Calculations on the indium vanadium oxide InV3O8 [No. 1] with r2SCAN+U and HSE06 yield a largest longitudinal e of 1.50 C/m², a largest longitudinal d of 13.1 pC/N, a largest shear d of 19.6 pC/N, a size of hydrostatic d of 3.2 pC/N, a largest longitudinal g of 71.4 mV m/N and a largest thickness coupling k2 of 6.7 %.

Calculations on the lanthanum yttrium oxide LaY3O6 [No. 5] with DFT (r2SCAN) yield a largest longitudinal e of 0.21 C/m², a largest longitudinal d of 1.1 pC/N, a largest shear d of 1.9 pC/N, a size of hydrostatic d of 0.9 pC/N, a largest longitudinal g of 9.1 mV m/N and a largest thickness coupling k2 of 0.2 %.

With DFT (r2SCAN), we obtain for ScInS2 [R3m] a largest longitudinal e of 4.18 C/m², a largest longitudinal d of 40.0 pC/N, a largest shear d of 42.6 pC/N, a size of hydrostatic d of 59.9 pC/N, a largest longitudinal g of 43.5 mV m/N and a largest thickness coupling k2 of 13.3 %.

Calculations on RhPS [No. 29] with DFT (r2SCAN) yield a largest longitudinal e of 0.20 C/m², a largest longitudinal d of 0.9 pC/N, a largest shear d of 1.7 pC/N, a size of hydrostatic d of 0.0 pC/N, a largest longitudinal g of 5.7 mV m/N and a largest thickness coupling k2 of 0.1 %.

Calculations on LaFe3(BO3)4 [R32] with r2SCAN+U and HSE06 yield a largest longitudinal e of 1.15 C/m², a largest longitudinal d of 13.6 pC/N, a largest shear d of 31.0 pC/N, a size of hydrostatic d of 0.0 pC/N, a largest longitudinal g of 81.9 mV m/N and a largest thickness coupling k2 of 3.2 %.

With r2SCAN+rVV10 and r2SCAN, we obtain for C4H8ClLiO2 [No. 19] a largest longitudinal e of 0.00 C/m², a largest longitudinal d of 0.2 pC/N, a size of hydrostatic d of 0.0 pC/N, a largest thickness coupling k2 of 0.0 %, a largest shear thickness coupling k2 of 0.0 % and a largest clamped film e31f of 0.01 C/m².

Calculations on the magnesium vanadium oxide MgV5O12 [No. 1] with r2SCAN+U and HSE06 yield a largest longitudinal e of 0.27 C/m², a largest longitudinal d of 3.2 pC/N, a largest shear d of 5.9 pC/N, a size of hydrostatic d of 2.1 pC/N, a largest longitudinal g of 32.8 mV m/N and a largest thickness coupling k2 of 0.7 %.

Calculations on CrLaSbO6 [No. 9] with r2SCAN+U and HSE06 yield a largest longitudinal e of 0.72 C/m², a largest longitudinal d of 5.9 pC/N, a largest shear d of 8.0 pC/N, a size of hydrostatic d of 3.3 pC/N, a largest longitudinal g of 36.0 mV m/N and a largest thickness coupling k2 of 1.5 %.

Calculations on BaNiIrO6 [P312] with r2SCAN+U and HSE06 yield a largest longitudinal e of 0.10 C/m², a largest longitudinal d of 2.4 pC/N, a largest shear d of 10.1 pC/N, a size of hydrostatic d of 0.0 pC/N, a largest longitudinal g of 16.8 mV m/N and a largest thickness coupling k2 of 0.0 %.

With DFT (r2SCAN), we obtain for tin tetraborate [No. 31] a largest longitudinal e of 1.76 C/m², a largest longitudinal d of 7.4 pC/N, a largest shear d of 15.9 pC/N, a size of hydrostatic d of 4.4 pC/N, a largest longitudinal g of 33.5 mV m/N and a largest thickness coupling k2 of 4.9 %.

Calculations on SiTe [Cmc21] with r2SCAN+rVV10 and r2SCAN yield a largest longitudinal e of 0.40 C/m², a largest longitudinal d of 8.4 pC/N, a largest shear d of 21.7 pC/N, a size of hydrostatic d of 9.1 pC/N, a largest longitudinal g of 63.1 mV m/N and a largest thickness coupling k2 of 1.2 %.

With r2SCAN and PBEsol+U, we obtain for copper chromium disulfide [No. 160] a largest longitudinal e of 0.33 C/m², a largest longitudinal d of 1.9 pC/N, a largest shear d of 3.6 pC/N, a size of hydrostatic d of 0.7 pC/N, a largest longitudinal g of 12.8 mV m/N and a largest thickness coupling k2 of 0.3 %.

Calculations on ordered W0.75Mo0.25Te2 [No. 187] with r2SCAN+rVV10 and r2SCAN yield a largest longitudinal e of 0.05 C/m², a largest longitudinal d of 0.4 pC/N, a largest shear d of 0.9 pC/N, a size of hydrostatic d of 0.0 pC/N, a largest longitudinal g of 2.6 mV m/N and a largest thickness coupling k2 of 0.0 %.

Calculations on Li4BH10N3 [No. 199] with DFT (r2SCAN) yield a largest longitudinal e of 0.04 C/m², a largest longitudinal d of 1.4 pC/N, a size of hydrostatic d of 0.0 pC/N, a largest thickness coupling k2 of 0.1 %, a largest shear thickness coupling k2 of 0.2 % and a largest clamped film e31f of 0.04 C/m².

Calculations on the niobium rhodium gallium antimonide Nb2Rh2GaSb [No. 122] with DFT (r2SCAN) yield a largest longitudinal e of 0.53 C/m², a largest longitudinal d of 3.3 pC/N, a largest shear d of 6.0 pC/N, a size of hydrostatic d of 0.0 pC/N, a largest longitudinal g of 11.8 mV m/N and a largest thickness coupling k2 of 0.4 %.

Calculations on the magnesium cobalt oxide Mg2Co3O8 [No. 186] with r2SCAN+U and HSE06 yield a largest longitudinal e of 0.24 C/m², a largest longitudinal d of 1.7 pC/N, a largest shear d of 4.2 pC/N, a size of hydrostatic d of 0.3 pC/N, a largest longitudinal g of 21.7 mV m/N and a largest thickness coupling k2 of 0.2 %.

With DFT (r2SCAN), we obtain for SnGeO4 [I41md] a largest longitudinal e of 0.12 C/m², a largest longitudinal d of 0.5 pC/N, a largest shear d of 1.1 pC/N, a size of hydrostatic d of 0.3 pC/N, a largest longitudinal g of 5.0 mV m/N and a largest thickness coupling k2 of 0.0 %.

Calculations on CuBa2Si2O7 [No. 113] with r2SCAN and HSE06 yield a largest longitudinal e of 0.14 C/m², a largest longitudinal d of 1.8 pC/N, a largest shear d of 5.0 pC/N, a size of hydrostatic d of 0.0 pC/N, a largest longitudinal g of 23.2 mV m/N and a largest thickness coupling k2 of 0.1 %.

With r2SCAN+U and HSE06, we obtain for the lithium vanadium oxide LiV2O5 [No. 31] a largest longitudinal e of 0.94 C/m², a largest longitudinal d of 6.5 pC/N, a largest shear d of 12.8 pC/N, a size of hydrostatic d of 8.8 pC/N, a largest longitudinal g of 67.0 mV m/N and a largest thickness coupling k2 of 4.3 %.

With DFT (r2SCAN), we obtain for Ag2BaGeS4 [No. 23] a largest longitudinal e of 0.01 C/m², a largest longitudinal d of 0.4 pC/N, a largest shear d of 8.4 pC/N, a size of hydrostatic d of 0.0 pC/N, a largest longitudinal g of 3.6 mV m/N and a largest thickness coupling k2 of 0.0 %.

With r2SCAN+rVV10 and r2SCAN, we obtain for the strontium lanthanum telluride SrLa2Te4 [No. 122] a largest longitudinal e of 0.28 C/m², a largest longitudinal d of 6.1 pC/N, a largest shear d of 11.2 pC/N, a size of hydrostatic d of 0.0 pC/N, a largest longitudinal g of 35.7 mV m/N and a largest thickness coupling k2 of 0.6 %.

Calculations on ZnTeO4 [No. 30] with DFT (r2SCAN) yield a largest longitudinal e of 0.52 C/m², a largest longitudinal d of 1.9 pC/N, a largest shear d of 4.4 pC/N, a size of hydrostatic d of 1.4 pC/N, a largest longitudinal g of 15.1 mV m/N and a largest thickness coupling k2 of 0.6 %.

Calculations on Cu2CdGeSe2S2 [C2] with DFT (r2SCAN) yield a largest longitudinal e of 0.17 C/m², a largest longitudinal d of 2.4 pC/N, a largest shear d of 5.1 pC/N, a size of hydrostatic d of 0.2 pC/N, a largest longitudinal g of 21.3 mV m/N and a largest thickness coupling k2 of 0.2 %.

With DFT (r2SCAN), we obtain for intermetallic MgTiRhGa [No. 216] a largest longitudinal e of 0.74 C/m², a largest longitudinal d of 3.7 pC/N, a largest shear d of 6.3 pC/N, a size of hydrostatic d of 0.0 pC/N, a largest longitudinal g of 10.7 mV m/N and a largest thickness coupling k2 of 0.6 %.

Calculations on Al2ZnGeN4 [No. 121] with DFT (r2SCAN) yield a largest longitudinal e of 0.48 C/m², a largest longitudinal d of 1.4 pC/N, a largest shear d of 2.7 pC/N, a size of hydrostatic d of 0.0 pC/N, a largest longitudinal g of 18.0 mV m/N and a largest thickness coupling k2 of 0.7 %.

Calculations on ordered Sn0.5Ge0.5Te [No. 160] with r2SCAN+rVV10 and r2SCAN yield a largest longitudinal e of 1.46 C/m², a largest longitudinal d of 63.9 pC/N, a largest shear d of 70.5 pC/N, a size of hydrostatic d of 39.1 pC/N, a largest longitudinal g of 213 mV m/N and a largest thickness coupling k2 of 26.7 %.

Calculations on cadmium sulfide [No. 160] with r2SCAN+rVV10 and r2SCAN yield a largest longitudinal e of 0.46 C/m², a largest longitudinal d of 10.0 pC/N, a largest shear d of 15.9 pC/N, a size of hydrostatic d of 0.2 pC/N, a largest longitudinal g of 115 mV m/N and a largest thickness coupling k2 of 2.8 %.

Calculations on As2O5 [P212121] with DFT (r2SCAN) yield a largest longitudinal e of 0.05 C/m², a largest longitudinal d of 0.3 pC/N, a largest shear d of 1.6 pC/N, a size of hydrostatic d of 0.0 pC/N, a largest longitudinal g of 4.3 mV m/N and a largest thickness coupling k2 of 0.0 %.

Calculations on the barium niobium oxide Ba2Nb2O7 [No. 36] with DFT (r2SCAN) yield a largest longitudinal e of 5.33 C/m², a largest longitudinal d of 69.4 pC/N, a largest shear d of 72.9 pC/N, a size of hydrostatic d of 59.7 pC/N, a largest longitudinal g of 132 mV m/N and a largest thickness coupling k2 of 38.4 %.

Calculations on the barium ruthenium oxide Ba2RuO5 [No. 107] with DFT (r2SCAN) yield a largest longitudinal e of 1.11 C/m², a largest longitudinal d of 15.4 pC/N, a largest shear d of 12.6 pC/N, a size of hydrostatic d of 14.8 pC/N, a largest longitudinal g of 117 mV m/N and a largest thickness coupling k2 of 12.8 %.

Calculations on ordered Sn0.125Ge0.875Te [No. 160] with r2SCAN+rVV10 and r2SCAN yield a largest longitudinal e of 2.66 C/m², a largest longitudinal d of 79.1 pC/N, a largest shear d of 154 pC/N, a size of hydrostatic d of 34.6 pC/N, a largest longitudinal g of 124 mV m/N and a largest thickness coupling k2 of 18.6 %.

Calculations on Y3RuO7 [Amm2] with r2SCAN and HSE06 yield a largest longitudinal e of 3.28 C/m², a largest longitudinal d of 31.9 pC/N, a largest shear d of 32.5 pC/N, a size of hydrostatic d of 19.0 pC/N, a largest longitudinal g of 79.1 mV m/N and a largest thickness coupling k2 of 21.3 %.